Computed values

orthorhombic KPtUS₃ (potassium platinum uranium sulfide) (Cmcm, no. 63) by r2SCAN => average volume per atom 23.6 Å³ per atom
monoclinic VI₂Br (C2/m, no. 12) by r²SCAN+U+rVV10 => average volume per atom 33.3 Å³ per atom